Simulation summary

Within DFT-r2SCAN, LiIBr2 (P63/mmc) is found to have a calculated E_gap of 0.98 eV.
Within GW (G0W0@HSE06), CdZrSi2O7 (C2) (-1.5% uniaxial deformation along [100]) is found to have a calculated E_gap of 6.45 eV.
Within DFT-r2SCAN, Li2Si3O7 (Pbcm) (-1.6% uniaxial deformation along [100]) is found to have a calculated E_gap of 6.03 eV.
Within DFT-HSE06, Pb6SSe4Te (P3m1) (+1.2% biaxial strain in the (0001) plane) is found to have a calculated E_gap of 0.77 eV.
the Fe-Zn-Al compound Fe2ZnAl (I4/mmm) (↑↓↑↓ spin stacking of (110) planes) was studied in HSE12, where its calculated E_gap equals 0.00 eV.
Ga8TeSe4S3 (P3m1) (under 2 GPa pressure) was studied in DFT (LDA), where its calculated E_gap equals 0.19 eV.
Within HSE03, LaTaN2O (Fmmm) is found to have a calculated E_gap of 1.41 eV. Experiment gives LaTaN2O (perovskite) an optical gap of 2.0 eV (powder, from absorption onset wavelength, diffuse reflectance).
Within DFT-PBEsol, the rubidium magnesium mercury fluoride Rb2MgHgF6 (Fm-3m) is found to have a calculated E_gap of 2.96 eV.
In2Ga3N2Sb3 (R3m) was studied in DFT-HSE06, where its calculated E_gap equals 0.00 eV.
Within RS-DDH, C24H16F4I2N2 (P-1) is found to have a calculated E_gap of 5.29 eV.
La5As4Bi (I4/mmm) (-1% uniaxial deformation along [110]) was studied in v2-sregTM, where its calculated E_gap equals 0.00 eV.
Within DFT (LDA), the palladium boride Pd2B (I4/mcm) (in the Co2B lattice) is found to have a calculated E_gap of 0.00 eV.